compound; system; theory; remark; non-dissociative adsorption energy (negative if bound) [eV]
O-bound Ru(CO)3(TMM·H) complex from the reaction of Ru(TMM)(CO)3 (TMM = trimethylenemethane) with surface O-H on amorphous Al2O3 having 7.2 OH per nm²; H2 adsorbed, slab cell with a surface area of 1.11 nm²; ωB97M-V//r²SCAN+rVV10; "not checked against measurements; one patch of a glass that a learned potential made; the precursor's own reaction is doubtful; the slab has a lower form"; -0.13
a-SiO2 slab with 4.1 surface OH per nm²; "NH3 adsorbed on a full inhibitor layer of bis(dimethylamino)dimethylsilane (bound by SiMe2(NMe2)2 + H* → SiC4H12N* + C2H7N; 2.1 per nm²), slab cell with a surface area of 1.45 nm²"; HSE06-D3(BJ)//r²SCAN+rVV10; "r2SCAN+rVV10 missed its lab check on layers' densities and losses; one patch of a glass that a learned potential made; the slab has a lower form"; -0.32
clean (110) facet of W; "MoF6 adsorbed on a full inhibitor layer of aniline (bound by aniline → C6H6N* + ½ H2; 2.0 per nm²), slab cell with a surface area of 1.48 nm²"; r²SCAN+rVV10; not checked against measurements; -4.57
amorphous Si3N4 with 4.3 NH2 and 4.3 NH per nm², carrying the product of N-H* + Ru(C6H6)(chd) → N-Ru(C6H6)(chd·H)*; H2 adsorbed, slab cell with a surface area of 1.16 nm²; optB88-vdW//r²SCAN+rVV10; "not checked against measurements; one patch of a glass that a learned potential made; the precursor's own reaction is doubtful; the slab has a lower form"; -0.17
bare TiN(100); "TiCl4 adsorbed on a full inhibitor layer of acetic acid (bound by AcOH → C2H3O2* + ½ H2; 5.6 per nm²), 1.78 nm² cell"; rev-vdW-DF2//r²SCAN+rVV10; "not checked against measurements; the adsorbed precursor is ionized, so this holds only at about one per cell"; -0.58
amorphous WO3 with 4.1 OH per nm² (a model of tungsten's native oxide); "MoO2Cl2 adsorbed on a full inhibitor layer of bis(dimethylamino)dimethylsilane (bound by SiMe2(NMe2)2 + 2 H* → SiC4H13N* + C2H7N; 2.0 per nm²), less one molecule per cell,, 1.46 nm² cell"; HSE06-D3(BJ)//r²SCAN+rVV10; "not checked against measurements; one patch of a glass that a learned potential made"; -1.45
a-HfO2 slab with 6.7 surface OH per nm²; "tetrakis(dimethylamido)hafnium adsorbed on a full inhibitor layer of (dimethylamino)trimethylsilane (bound by SiMe3(NMe2) + H* → SiC3H9* + C2H7N; 2.5 per nm²), less one molecule per cell,, slab cell with a surface area of 1.19 nm²"; optB88-vdW//r²SCAN+rVV10; "not checked against measurements; one patch of a glass that a learned potential made"; -1.33
clean (0001) facet of Ru; "tris(dimethylamino)silane adsorbed on a full inhibitor layer of aniline (bound by aniline → C6H6N* + ½ H2; 1.9 per nm²), slab cell with a surface area of 1.57 nm²"; rev-vdW-DF2//r²SCAN+rVV10; not checked against measurements; -0.79
clean (110) facet of Mo; "HfCl4 adsorbed on a full inhibitor layer of butanethiol (bound by BuSH → C4H9S* + ½ H2; 5.9 per nm²), less one molecule per cell,, slab cell with a surface area of 1.54 nm²"; optB88-vdW//r²SCAN+rVV10; "not checked against measurements; it binds more strongly between the inhibitors; the adsorbed precursor has a lower state, perhaps behind a barrier"; -0.60
bare Pt(111); "MoCl5 adsorbed on a full inhibitor layer of aniline (bound by aniline → aniline*; 1.8 per nm²), less one molecule per cell,, 1.67 nm² cell"; rev-vdW-DF2//r²SCAN+rVV10; not checked against measurements; -2.96
clean (111) facet of Cu; "RuO4 adsorbed on a full inhibitor layer of (dimethylamino)dimethyl(octyl)silane (bound by SiMe2(nOct)(NMe2) → SiC12H28N* + ½ H2; 1.3 per nm²), less one molecule per cell,, slab cell with a surface area of 1.48 nm²"; r²SCAN+rVV10; not checked against measurements; -3.92